Within r2SCAN, an In atom (with a share of the trapped electrons; neighbours O at 2.10, 2.10, 2.20, 2.29 and 2.42 Å; nearest metal Ga at 3.16 Å; 2.12 Å from the defect) at an O vacancy (charge 0; the missing O was bonded to 1 In, 1 Ga and 1 Zn; nearest metals Ga at 1.8 Å, In at 2.1 Å, Zn at 2.4 Å, Ga at 2.8 Å and Ga at 3.2 Å) in non-crystalline InGaZnO4 (remark: not checked against measurements; a learned potential made the glass; it may ionize in a larger cell; with the core hole its sign may differ) is found to have an initial-state chemical shift of the In 1s binding energy from its mean in the defect-free film of 0.11 eV and an initial-state chemical shift of the In 1s XPS binding energy from the same atom's defect-free value of 0.32 eV.
Within r2SCAN, an In atom (bonded to 6 O; to 5 O without the defect; 3.49 Å from the defect) at an O vacancy (charge 0; the missing O was bonded to 2 Ga and 1 Zn; nearest metals Ga at 1.4 Å, Ga at 1.7 Å, Zn at 2.0 Å, Zn at 3.0 Å and In at 3.2 Å) in amorphous indium gallium zinc oxide with an atomic ratio of In:Ga:Zn = 2:1:2 (remark: not checked against measurements; a learned potential made the glass; with the core hole its sign may differ) is found to have an initial-state chemical shift of the In 1s binding energy from its mean in the defect-free film of 0.44 eV and an initial-state chemical shift of the In 1s XPS binding energy from the same atom's defect-free value of 0.01 eV.
An In atom (bonded to 4 O and 1 H; to 5 O without the defect; 1.95 Å from the defect) at an O vacancy holding one H (charge -1; as H on metal; the missing O was bonded to 3 In and 1 Zn; nearest metals Zn at 1.9 Å, In at 2.2 Å, In at 2.2 Å, In at 2.8 Å and Zn at 3.5 Å) in amorphous In-Ga-Zn oxide (In:Ga:Zn = 2:1:1) was studied in r2SCAN (remark: not checked against measurements; a learned potential made the glass; it may ionize in a larger cell; metals trap two of the electrons, and in HSE06 such forms are almost never as stable as charge +1; without the cell's charged background, about 0.2 eV higher per unit of positive charge; with the core hole its sign may differ), where its initial-state chemical shift of the In 1s binding energy from its mean in the defect-free film equals 0.27 eV and its initial-state chemical shift of the In 1s XPS binding energy from the same atom's defect-free value equals 0.30 eV.
An In atom (bonded to 6 O; 3.69 Å from the defect) at an O vacancy (charge 0; the missing O was bonded to 2 In and 1 Ga; nearest metals Ga at 1.4 Å, In at 1.8 Å, In at 2.3 Å, Zn at 2.7 Å and Zn at 3.4 Å) in amorphous In-Ga-Zn oxide (In:Ga:Zn = 4:2:3) was studied in r2SCAN (remark: not checked against measurements; a learned potential made the glass; with the core hole its sign may differ), where its initial-state chemical shift of the In 1s binding energy from its mean in the defect-free film equals 0.03 eV and its initial-state chemical shift of the In 1s XPS binding energy from the same atom's defect-free value equals -0.03 eV.
An In atom (bonded to 4 O; to 5 O without the defect; 3.34 Å from the defect) at an O vacancy (charge 0; the missing O was bonded to 3 In; nearest metals In at 1.3 Å, In at 2.2 Å, In at 3.0 Å, Zn at 3.3 Å and In at 3.3 Å) in amorphous indium gallium zinc oxide with an atomic ratio of In:Ga:Zn = 5:1:6 was studied in r2SCAN (remark: not checked against measurements; a learned potential made the glass; includes a lasting rearrangement of the glass; with the core hole its sign may differ), where its initial-state chemical shift of the In 1s binding energy from its mean in the defect-free film equals 0.17 eV and its initial-state chemical shift of the In 1s XPS binding energy from the same atom's defect-free value equals 0.26 eV.
An In atom (bonded to 6 O; 2.45 Å from the defect) at interstitial H (charge -1; as H on metal; nearest metals Ga at 1.5 Å, In at 2.3 Å, In at 2.5 Å, In at 3.3 Å and Ga at 3.4 Å) in amorphous oxide of In and Ga in the atomic ratio 3:1 was studied in r2SCAN (remark: not checked against measurements; a learned potential made the glass; usually not the lowest form at this charge; includes a lasting rearrangement of the glass; without the cell's charged background, about 0.2 eV higher per unit of positive charge; with the core hole its sign may differ), where its initial-state chemical shift of the In 1s binding energy from its mean in the defect-free film equals 0.25 eV and its initial-state chemical shift of the In 1s XPS binding energy from the same atom's defect-free value equals 0.02 eV.
An In atom (bonded to 5 O; 3.65 Å from the defect) at interstitial H (charge -1; as H on metal; nearest metals Zn at 1.6 Å, Ga at 1.9 Å, Zn at 2.3 Å, Ga at 2.8 Å and Ga at 3.0 Å) in amorphous indium gallium zinc oxide with an atomic ratio of In:Ga:Zn = 2:3:1 was studied in r2SCAN (remark: not checked against measurements; a learned potential made the glass; usually not the lowest form at this charge; without the cell's charged background, about 0.2 eV higher per unit of positive charge; with the core hole its sign may differ), where its initial-state chemical shift of the In 1s binding energy from its mean in the defect-free film equals 0.07 eV and its initial-state chemical shift of the In 1s XPS binding energy from the same atom's defect-free value equals -0.13 eV.
Within r2SCAN, an In atom (bonded to 7 O; to 6 O without the defect; 2.81 Å from the defect) at interstitial H (charge -1; as a hydroxyl; nearest metals Zn at 2.4 Å, Zn at 2.5 Å, In at 2.5 Å, In at 2.6 Å and In at 2.7 Å) in amorphous oxide of In and Zn in the atomic ratio 1:1 (remark: not checked against measurements; a learned potential made the glass; it may ionize in a larger cell; metals trap two of the electrons, and in HSE06 such forms are almost never as stable as charge +1; includes a lasting rearrangement of the glass; without the cell's charged background, about 0.2 eV higher per unit of positive charge; with the core hole its sign may differ) is found to have an initial-state chemical shift of the In 1s binding energy from its mean in the defect-free film of -0.08 eV and an initial-state chemical shift of the In 1s XPS binding energy from the same atom's defect-free value of -0.22 eV.